DFT results

rock-salt CdS in Fm-3m, started as Pmmn; LDA (VWN) (remark: doubtful: it includes the strain energy of another functional's geometry); energy relative to zinc blende 70.01 meV/atom
wurtzite GaP; revPBE (remark: doubtful: it includes the strain energy of another functional's geometry); energy relative to zinc blende 9.09 meV/atom